β-Mg3Sb2 was studied in r²SCAN, where its r2SCAN electronic dielectric constant equals 8.31.